Calculated properties

Q: What does r2SCAN+rVV10 give for a Sb_Te center (next to 1 Nb and 2 W) in NbW2MoTe8 (space group #25) (1 in every 16 substituted)?
A: The electronic DOS in a window of about ±0.4 eV centered on the Fermi energy is 0.351 states/eV per atom.

Q: What does BLYP give for IrCo4Ag3(11-20) surface (space group #156) (thickness t = 4.0 Å) (remark: doubtful: it includes the strain energy of another functional's geometry)?
A: The surface energy σ is 1.24 J/m^2.

Q: What does r2SCAN+D3(BJ) give for In5Ga3Se4S4 (space group #156)?
A: The theoretical widest gap in the density of states around E_F is 0.641 eV and the theoretical highest occupied to lowest unoccupied eigenvalue gap is 0.641 eV.

Task: estimate the PET-OMat-S (machine-learned potential) result for SrMgAg2Ga2 (space group #164).
Answer: elastic stiffness c44 20.49 GPa, Voigt-Reuss-Hill Poisson ratio ν_VRH 0.280, longitudinal sound speed in the polycrystalline material 3.700 km s⁻¹, aggregate shear-wave velocity V_S 2.046 km s⁻¹ and θ_D^el 240.5 K